1. three-coordinate As bonded to three Si atoms in place of a dangling-bond C near the boundary between SiO2 and the ±(0001) faces of 4H-SiC, 4H-SiC(000-1) C-face/SiO2, interface no. 2, 1.0 Å on the semiconductor side: DFT-HSE06 (remark: one site in one model; shallow levels aren't counted) stable charge with the Fermi level at the VBM of 4H-SiC 1 e, stable charge with the Fermi level at the CBM of 4H-SiC 0.00 e